Simulation summary

## vapor-phase ligand metathesis of SiH₂I₂ with BH₃ giving SiH₃I and BH₂I
ωB97M-V//ωB97X-D3(BJ) results
remark: not checked against measurements
enthalpy change of the reaction at 298 K: 3.6 kJ mol⁻¹
ΔG_rxn (100 °C, 1 bar): -0.9 kJ mol⁻¹
ΔG_rxn (200 °C, 1 bar): -2.2 kJ mol⁻¹
ΔG_rxn (300 °C, 1 bar): -3.6 kJ mol⁻¹
ΔG_rxn (400 °C, 1 bar): -5.0 kJ mol⁻¹

## the gas-phase reaction Si(OCH3)3(CH2CH2CH3) + Si(OH)(NH2)3 → Si(NH2)3(OSi(OCH3)2(CH2CH2CH3)) + CH3OH, second reactant: a molecular model of a silanol on nitride; surface modeled: silicon nitride
PBE0-D3(BJ)//ωB97X-D3(BJ) results
remark: not checked against measurements
enthalpy change of the reaction at 298 K: -29.1 kJ mol⁻¹

## the gas-phase reaction CHCOH → CHCO + H
rev-vdW-DF2//PBE0-D3(BJ) results
reaction enthalpy ΔrH at T = 298 K: 275.8 kJ mol⁻¹

## gas-phase reaction V(NEtMe)4 → VH(NEtMe)3 + MeN=CHMe
ωB97M-V//PBE0-D3(BJ) results
remark: not checked against measurements
reaction enthalpy ΔHr at T = 298 K: 168.5 kJ mol⁻¹
ΔG (298 K, 1 bar): 114 kJ mol⁻¹
ΔG (500 K, 1 bar): 74 kJ mol⁻¹
ΔG (700 K, 1 bar): 34 kJ mol⁻¹

## gas-phase reaction Al(CH3CH(CH3)O)(CH3)2 + HOSiH2OSiH2OH → Al(OSiH2OSiH2OH)(CH3CH(CH3)O)(CH3) + CH4, second reactant: a molecular model of a pair of neighbouring silanols; surface modeled: silica
PW6B95-D3(BJ)//ωB97X-D3(BJ) results
remark: not checked against measurements; the new group bends back onto the metal, which a surface may not allow
enthalpy change of the reaction at 298 K: -237.2 kJ mol⁻¹

## gas-phase reaction Si(CH3)2(N(CH3)2)2 + Si(O)(OSiH3)2 → Si(CH3)2(N(CH3)2)(OSi(OSiH3)2(N(CH3)2)), second reactant: a molecular model of a silanone, which is an Si=O; surface modeled: silica
r²SCAN-D4//ωB97X-D3(BJ) results
remark: not checked against measurements
enthalpy change of the reaction at 298 K: -335.6 kJ mol⁻¹

## gas-phase reaction GeI4 + H2O → GeI3(OH) + HI
r²SCAN-D4//PBE0-D3(BJ) results
remark: not checked against measurements
reaction enthalpy ΔHr at T = 298 K: 42.3 kJ mol⁻¹

## gas-phase reaction Ru(C6H6) + Si(OH)3(Si(OH)3) → Ru(Si(OH)3)2(C6H6), second reactant: a molecular model of an oxygen vacancy, which is an Si-Si bond; surface modeled: silica
PBE0-D3(BJ)//ωB97X-D3(BJ) (ωB97X-V for some structures) results
remark: not checked against measurements; the new group bends back onto the metal, which a surface may not allow
enthalpy change of the reaction at 298 K: -276.4 kJ mol⁻¹

## gas-phase reaction Si(NHiPr)(NMe2)3 → SiH(NMe2)3 + HN=CMe2
r²SCAN-D4//PBE0-D3(BJ) results
remark: not checked against measurements
reaction enthalpy ΔHr at T = 298 K: 148.2 kJ mol⁻¹

## vapor-phase ligand metathesis of In(CH₃)₃ with AlI₃ giving In(CH₃)₂I and Al(CH₃)I₂
ωB97M-V//ωB97X-D3(BJ) results
remark: not checked against measurements
enthalpy change of the reaction at 298 K: -54.7 kJ mol⁻¹
ΔG_rxn (100 °C, 1 bar): -60.0 kJ mol⁻¹
ΔG_rxn (200 °C, 1 bar): -61.5 kJ mol⁻¹
ΔG_rxn (300 °C, 1 bar): -63.1 kJ mol⁻¹
ΔG_rxn (400 °C, 1 bar): -64.7 kJ mol⁻¹

## gas-phase oxygen transfer Ru(C2H5)Cp(CO) + N2O → RuO(C2H5)Cp(CO) + N2
PW6B95-D3(BJ)//ωB97X-D3(BJ) results
remark: the same calculation in ωB97M-V missed its lab check on transition metals' reaction enthalpies
enthalpy change of the reaction at 298 K: -80.3 kJ mol⁻¹

## gas-phase reaction MoO2(acac)2 → MoO(acac)2 + O, acac: acetylacetonate
ωB97M(2)//PBE0-D3(BJ) results
remark: not checked against measurements; a ground state's spin is unsure
reaction enthalpy ΔrH at T = 298 K: 530.0 kJ mol⁻¹

## the gas-phase reaction Be(NEtMe)2 → BeH(NEtMe) + MeN=CHMe
ωB97M(2)//PBE0-D3(BJ) results
remark: not checked against measurements
reaction enthalpy ΔHr at T = 298 K: 169.5 kJ mol⁻¹

## gas-phase reaction Ru2Cl4(CO)6 → Ru2Cl4(CO)5 + CO
ωB97M-V//PBE0-D3(BJ) results
remark: this method missed its lab check
reaction enthalpy ΔrH at T = 298 K: 33.2 kJ mol⁻¹

## gas-phase reaction PCl3 + HF → PFCl2 + HCl
ωB97M(2)//PBE0-D3(BJ) results
reaction enthalpy ΔHr at T = 298 K: -35.7 kJ mol⁻¹

## the gas-phase reaction SnMe3(NHiPr) → SnMe3(NH2) + propene
ωB97M-V//PBE0-D3(BJ) results
remark: not checked against measurements
reaction enthalpy ΔHr at T = 298 K: 65.1 kJ mol⁻¹
ΔG (298 K, 1 bar): 10 kJ mol⁻¹
ΔG (500 K, 1 bar): -29 kJ mol⁻¹
ΔG (700 K, 1 bar): -69 kJ mol⁻¹